Computed values

crystal; space group; theory; average Bader volume of Nd [Å³]; average Bader volume of V [Å³]; average Bader volume of H [Å³]; average Bader volume of Se [Å³]; average Bader volume of O [Å³]
Nd2V2O4(SeO3)4·H2O; C2/c; DFT (r2SCAN); 15.7; 6.9; 2.5; 15.2; 14.6